DFT results

| Formula | Symmetry | System | Method | Remark | Result |
|---|---|---|---|---|---|
| gaseous TiCl2I | - | name: dichloroiodotitanium | binary-encounter-Bethe (BEB) theory on Hartree-Fock orbitals with an ωB97M-V threshold | not checked against measurements; its ionization threshold is unsure; Hartree-Fock's electronic state may differ from DFT's | total electron-impact ionization cross section at 70 eV 14.2 Å²; total electron-impact ionization cross section at 100 eV 13.4 Å²; total electron-impact ionization cross section at 200 eV 10.2 Å²; total electron-impact ionization cross section at 500 eV 5.86 Å²; total electron-impact ionization cross section at 1000 eV 3.51 Å² |
| Ni2Si | Pnma | randomly placed Ni atoms on Si sites, 3.1 per 100 lattice sites, or 9% of the Si sites | DFT (PBEsol) | - | root-mean-square displacement of the atoms from their lattice sites 0.09 Å; largest principal strain against the perfect crystal at equal volume (in any cell, uncertain by up to 2 points) 0.8 % |
| surface-bound Ir(CH2CHCH2)2(CH2CCH2) on IrSi (011) in the b < a < c axis setting, Si-terminated | - | - | RPBE//rev-vdW-DF2 | the same calculation in rev-vdW-DF2 missed its lab check | formation energy (against Ir(s), CH4(g) and H2(g)) 10.84 eV |
| BCl3/Si(111):CH3, with each top-layer Si bonded to a single CH3 | - | associative (non-dissociative) adsorption at 0.87 nm⁻² | rev-vdW-DF2//r2SCAN+rVV10 | not checked against measurements | adsorption energy (negative if bound) -0.27 eV |